r²SCAN gives the (103) surface of CdGeAsP [I212121] an E_surf of 0.7 J m-2.